DFT results

compound & symmetry & functional & G [GPa] & elastic modulus (E) [GPa] \\
\hline
Ti2GeSi3 & Pmma & DFT-r2SCAN & 105 & 248 \\
Y4SbTe4 & I4/m & DFT-r2SCAN & 30 & 73 \\
Ge$_5$Te$_2$S$_8$ & #82 & DFT-r2SCAN & 14 & 35 \\
SrCe$_6$O$_{12}$ & #148 & DFT-r2SCAN & 54 & 144 \\
Na$_2$Hf$_3$N$_4$ & #166 & DFT-r2SCAN & 41 & 106 \\
K$_3$Pt$_3$Si$_2$Bi & #189 & DFT-PBEsol & 20 & 56 \\
ZnGe$_2$O$_5$ & #14 & DFT-r2SCAN & 55 & 141 \\
YTc$_2$ & #227 & DFT-r2SCAN & 10 & 30 \\